Computed values

Hg₃Cs₂S₄ in No. 72 by r2SCAN and r2SCAN+rVV10 -> static dielectric constant ε_0 16
GaSnO₄B in No. 62, calculated at 600 K by DFT-r2SCAN -> lattice thermal conductivity 2.7 W/mK, lattice thermal conductivity κ_l in the absence of isotopic disorder 2.8 W/mK, phonon thermal conductivity for a grain size of 100 nm 2.1 W/mK, lattice contribution to the thermal diffusivity 0.91 mm²/s, C_V/V 2.99 MJ/(m³ K), heat-capacity-weighted anharmonic linewidth-to-frequency ratio in percent 4.1